{"formula": "Ru2Al3", "sg": "I4/mmm", "case": "W migration by the vacancy mechanism, on Ru's site, paired with a vacancy of Ru", "xc": "optB86b-vdW on r2SCAN geometries", "remark": "the same calculation in r2SCAN missed its lab check; an upper bound", "activation energy of diffusion at a fixed vacancy concentration [eV]": 2.88}
{"formula": "Al3 Ni2", "sg": "P3̄m1, no. 164", "case": "copper diffusion via vacancies, occupying the Al lattice site, associated with a missing Al atom", "xc": "RPBE on r2SCAN geometries", "remark": "the same calculation in r2SCAN missed its lab check", "activation energy of diffusion at a fixed vacancy concentration [eV]": 0.90}
{"formula": "ruthenium monosilicide (RuSi)", "sg": "Pm3̄m, no. 221", "case": "potassium diffusion via vacancies, occupying the Si lattice site, associated with a missing Si atom", "xc": "optB86b-vdW on r2SCAN geometries", "remark": "the same calculation in r2SCAN missed its lab check; may not be converged with the cell's size", "activation energy of diffusion at a fixed vacancy concentration [eV]": 1.85}
{"formula": "vanadium(III) nitride (VN)", "sg": "P6̄m2, no. 187", "case": "titanium diffusion via vacancies, occupying the V lattice site, associated with a missing V atom", "xc": "PBEsol on r2SCAN geometries", "remark": "the same calculation in r2SCAN missed its lab check", "activation energy of diffusion at a fixed vacancy concentration [eV]": 2.37}
{"formula": "niobium subnitride (Nb₂N)", "sg": "P3̄1m, no. 162", "case": "sodium diffusion via vacancies, occupying the Nb lattice site, associated with a missing Nb atom", "xc": "PBEsol on r2SCAN geometries", "remark": "the same calculation in r2SCAN missed its lab check", "activation energy of diffusion at a fixed vacancy concentration [eV]": 3.31}
{"formula": "trimolybdenum silicide (Mo₃Si)", "sg": "Pm3̄n, no. 223", "case": "yttrium diffusion via vacancies, occupying the Mo lattice site, associated with a missing Mo atom", "xc": "r2SCAN meta-GGA", "remark": "this method missed its lab check", "activation energy of diffusion at a fixed vacancy concentration [eV]": 2.75}
{"formula": "TaSi2", "sg": "P6222", "case": "Y migration by the vacancy mechanism, on Ta's site, paired with a vacancy of Ta", "xc": "r2SCAN meta-GGA", "remark": "this method missed its lab check; an upper bound", "activation energy of diffusion at a fixed vacancy concentration [eV]": 5.64}
{"formula": "WC", "sg": "P-6m2", "case": "La migration by the vacancy mechanism, on W's site, paired with a vacancy of W", "xc": "optB86b-vdW on r2SCAN geometries", "remark": "the same calculation in r2SCAN missed its lab check; may not be converged with the cell's size", "activation energy of diffusion at a fixed vacancy concentration [eV]": 2.61}